Simulation summary

Crystal & Symmetry & Theory & Remark & Formation energy [eV/atom] \\
\hline
Sn2BiSbSe5 & Cm & SevenNet-0 (machine-learned potential) & - & -0.4 \\
CrAl & Imma & MACE-MPA-0 (machine-learned potential) & - & -0.1 \\
RhInBi & F$\bar{4}$3m & MACE-MPA-0 (machine-learned potential) & - & -0.3 \\
ordered Hg$_{0.4}$Mg$_{0.6}$S$_{0.2}$Te$_{0.4}$Se$_{0.4}$ & Pm & r2SCAN & - & -0.8 \\
AgAu$_{3}$In & C2/c & PBEsol & - & -0.1 \\
La$_{2}$PtAl & R3m & optPBE-vdW & doubtful: it includes the strain energy of another functional's geometry & -0.7 \\
CaSc2Pt3 & P4/mmm & PBEsol & - & -1.1 \\
Li2TlAsI6 & R-3 & r2SCAN & - & -0.9 \\
Sr$_{4}$Zn$_{4}$BiAs$_{3}$F$_{4}$ & I4mm & r2SCAN & - & -2.0 \\
LaPdGa & P$\bar{6}$2m & HSE06 & doubtful: it includes the strain energy of another functional's geometry & -1.0 \\
ScWCr$_{4}$ & F$\bar{4}$3m & HSE06 & - & 0.8 \\
VMoF6 & R-3 & r2SCAN+rVV10 & doubtful: it includes the strain energy of another functional's geometry & -2.9 \\